Computed values

DFT (PBEsol) gives SiO$_2$ (I4/mmm) (ε$_{biax}$ = +1.5% in the (001) plane) a calculated band gap of 5.41 eV. Experimentally, unstrained SiO2 (hexagonal, P3121) has a band gap of 8.9 eV (direct).

DFT (LDA) gives NbW$_3$Te$_8$ (Pmm2) a calculated band gap of 0.00 eV.